DFT results

Crystal, Space group, Case, Functional, Remark, Result
reaction Si2H6* + Cl* → SiH3SiH2* + HCl* on Ru/Si-terminated CsCl-type RuSi(110) precovered with 7.2 Cl per nm², -, 0.97 nm² cell, harmonic transition-state theory on RPBE//rev-vdW-DF2, "an adsorbed state may be short-lived; the surface itself rearranges; an adsorbate has partly split; the barrier may be far too high, as the path may not begin at the reactant's lowest pose; the layer rearranges into a higher form than its reference, and a lower one may exist", "log10 of the reverse rate constant in s⁻¹ at 300 °C, per site at unit coverages 5.6"
TaCl adsorbate on Si-terminated TaSi2(10-12) bearing 5.2 Cl atoms nm⁻², -, 1.53 nm² cell, rev-vdW-DF2, "the layer rearranges into a higher form than its reference, and a lower one may exist", nearest-neighbour Ta_ads–Si_surf distance 2.46 angstrom; shortest bond from adsorbate Ta to surface Ta 2.98 angstrom; Ta–Cl bond length in the adsorbate 2.30 angstrom
atomic H coadsorbed with acetylacetonate on Mo(110) (acac preadsorbed at 2.3 per nm²), -, "1.75 nm² cell, acac: acetylacetonate", r2SCAN+rVV10//rev-vdW-DF2, the same calculation in rev-vdW-DF2 missed its lab check on clean surfaces; the layer has a lower arrangement that the search missed, E_form (ref. H2(g)) -0.89 eV
TeZn, -, "B incorporated on the Zn sublattice, +1 charge state, 1 × 10²⁰ defects per cm³, excluding phonon scattering by free carriers", HSE06 (partly with r2SCAN force constants) + T-matrix and Boltzmann transport, the same calculation in r2SCAN missed its lab check on dopants that give free carriers; the defect's scattering is probably a little low, average inverse phonon lifetime due to defects at 0.5 THz 0.065 ns⁻¹; average inverse phonon lifetime due to defects at 1 THz 2.1 ns⁻¹; average inverse phonon lifetime due to defects at 1.5 THz 22 ns⁻¹; average inverse phonon lifetime due to defects at 2 THz 59 ns⁻¹
gas-phase DI process e⁻ + Cr(CO)5(N2) → 2e⁻ + Cr(CO)4(N2)⁺ + CO, -, -, r2SCAN-D4//ωB97X-D3(BJ), the double hybrid and the other functionals disagree; a ground state's spin is unsure, thermodynamic energy threshold E_thr at 0 K 10.03 eV
"a-SiCN:H (21 at.% H, Si46N32C26H28)", -, "reaction Si-H + HCl → Si-Cl + H2 of one molecule with one Si-H bond, at one 1.49 Å bond picked for a low transition state and for a low product, with the attacked Si bonded to 1 H, 2 N and 1 C, and the leaving H to 1 Si", rev-vdW-DF2 on r2SCAN+rVV10 geometries, "barely checked against measurements; the glass is a bond-switching model; this glass's gap and easiest reactions may be those of defects; probably about 0.2 eV too low, to judge by coupled cluster on molecules", transition-state energy relative to the gas-phase molecule and pristine glass 0.77 eV; E_TS − E(lowest state of the molecule beside the bond) 0.95 eV
"gas-phase MeCp protonolysis Rh(MeCp)(1,3-cyclohexadiene) + PH3 → Rh(PH2)(1,3-cyclohexadiene) + MeCpH", -, "MeCpH: 1-methylcyclopentadiene, chd: 1,3-cyclohexadiene", r2SCAN-D4//ωB97X-D3(BJ), the same calculation in ωB97M-V missed its lab check on transition metals' reaction enthalpies, ΔH_rxn at 298 K 161.8 kJ/mol
a Ge dangling bond (backed by two Ge and one O) with Sb in place of the Ge near the interface of Al2O3 on Ge(001), -, "0.8 Å into the Ge from interface 1, the upper (001) face of Ge against Al2O3", r2SCAN, one site in one model; not checked against measurements, passivation reaction energy (negative if exothermic) exchanging atoms with rhombohedral Sb and Ge (Fermi level at mid-gap of Ge) -0.03 eV
wurtzite aluminum nitride, -, "Re(Al) center, charge -1, spin 5/2, about C3v symmetry, nucleus: Al with 4 N at 1.88 to 1.90 Å, 5.3 Å from the atom with the most spin, mean of 6 alike", PBEsol on HSE06 geometries, the isotropic part lacks core polarization, ²⁷Al isotropic hyperfine coupling constant 1.93 MHz; ²⁷Al anisotropic hyperfine constant b (A∥ = a + 2b) 0.19 MHz
"SiH2Cl2 adsorbed on the hydroxylated (-111) surface of monoclinic ZrO2 carrying 2.3 terminal OH, 2.3 bridging OH and 2.3 H2O per nm²", -, "coverage 0.75 per nm², intact", HSE06-D3//r2SCAN+rVV10, "not checked against measurements; partly dissociated, with a bond stretched by over 18%; at best metastable, as a reacted form is lower in r2SCAN+rVV10; a bond of the surface opens", binding energy to the surface (negative if bound) -1.55 eV
trimolybdenum silicide, #223, "Zn in solid solution, rich limits set by the pure elements or spontaneous vacancies, ignoring other compounds", RPBE on r2SCAN geometries, not checked against measurements, "equilibrium activation energy for diffusion by the interstitial mechanism, relative to its most stable site (Mo-rich limit) 6.91 eV; equilibrium activation energy for diffusion by the interstitial mechanism, relative to its most stable site (Si-rich limit) 5.69 eV"
amorphous Hf2Si2O5N2, -, "reaction Si-N + HCl → Si-Cl + H-N of one molecule with one Si-N bond, at one 1.72 Å bond picked as typical, with the attacked Si bonded to 2 O and 2 N, and the leaving N to 3 Si at angles of 109° and 128° to the bond", PBE0-D3(BJ) on r2SCAN+rVV10 geometries, a learned potential made the glass; the attacked bond doesn't fully break, calculated electronic gap of the cell at k = 0 in the transition state (TS) 5.08 eV; calculated cell bandgap at the Γ point after the reaction 5.03 eV
A-type lanthanum oxide, -, "Cr(La) center, net spin 4 μB at charge -1 and 5 μB at charge -2, in a metastable form at charge -1", DD-r2SCAN, "one charge is never the lowest (negative U); the spin is unsure; from an extrapolated curve; such barriers missed their lab check, and real ones can be far lower", classical barrier for electron capture at charge state -1 (configuration-coordinate diagram) 0.00 eV
HZO, #7, "Au(Hf) center, net spin 0 μB at charge +1 and 1 μB at charge 0", DD-r2SCAN, "such barriers missed their lab check, and real ones can be far lower", "E_b (Marcus), electron capture, q = +1 1.58 eV"
a single Nb adatom on W(110), -, -, r2SCAN+rVV10, -, "shortest distance to an W atom at the most stable adsorption site 2.53 angstrom; height h at the preferred adsorption site, above the top atom of the clean surface 1.93 angstrom; Bader charge at the most stable site 0.40 e; adatom spin moment magnitude (Hirshfeld) at the preferred adsorption site 0.00 μ_B"
Nb5B6, #65, "(111) top surface, current in that plane and perpendicular to [10-1], single crystal with fully diffuse surfaces, with the a axis shorter than b", r2SCAN + a Boltzmann size-effect model, not checked against measurements; its bulk resistivity comes from a calculation that missed its lab check, "ρ_film (5 nm, 295 K) 22.5 uOhm cm; ρ_film (10 nm, 295 K) 17.4 uOhm cm; ρ_film (20 nm, 295 K) 14.7 uOhm cm"